{"formula": "clean niobium (110) surface", "case": "ordered monolayer of the carboxylic acid C19H38O2 (R-COOH → RCOO* + ½ H2, R = octadecyl), 5.21 molecules per nm², 2 per cell", "xc": "rev-vdW-DF2", "remark": "a carboxylate has bent over, and binds through its carbon too", "number of gauche defects in the tails [per cell]": 0, "average number of molecule–surface bonds [per molecule]": 8.5, "average O–Nb bond length (molecule–surface) [angstrom]": 2.27, "average C–Nb bond length (molecule–surface) [angstrom]": 2.50}
{"formula": "amorphous In-Ga-Zn oxide (In:Ga:Zn = 2:1:1)", "case": "O atom (neighbours Ga at 1.87 Å (which has 4 O), Ga at 1.92 Å (4 O), In at 2.15 Å (6 O)), defect-free, quenched sample 7, 1 eV broadening, energy scale calibrated to ZnO's measured peak", "xc": "r²SCAN with a full core hole", "remark": "not checked against measurements; a learned potential made the glass", "O K-edge absorption cross section at the 1st of 2 peaks [Mb]": 1.17, "O K-edge XAS intensity at the top of peak 2 of 2 (as a cross section) [Mb]": 0.81}
{"formula": "hexagonal La2O3", "case": "Ni replacing La (NiLa), charge -2, spin 1/2, about C1 symmetry, nucleus: O with 1 Ni at 1.94 Å and 3 La at 2.37 to 2.43 Å, 1.94 Å from the atom with the most spin, mean of 2 alike", "xc": "r²SCAN on HSE06 geometries", "remark": "in a test radical the isotropic part was over 25% off the all-electron value", "isotropic ¹⁷O HFCC [MHz]": -4.23, "axial component of the ¹⁷O hyperfine tensor, (A∥ − A_iso)/2 [MHz]": -3.64}
{"formula": "an As vacancy with added Cl near the interface of Al2O3 on cation-terminated In0.5Ga0.5As(001)", "case": "2.0 Å into the In0.5Ga0.5As from interface 1, the upper cation-terminated (001) face of In0.5Ga0.5As against Al2O3", "xc": "HISS", "remark": "one site in one model; includes a wider rearrangement of the stack; not checked against measurements", "defect passivation energy with a reservoir of Cl2 molecules and a mid-gap Fermi level in In0.5Ga0.5As (negative for an exothermic reaction) [eV]": -2.16, "passivation reaction energy (negative if exothermic) from HCl, releasing 1/2 H2, Fermi level at mid-gap of In0.5Ga0.5As [eV]": -1.14}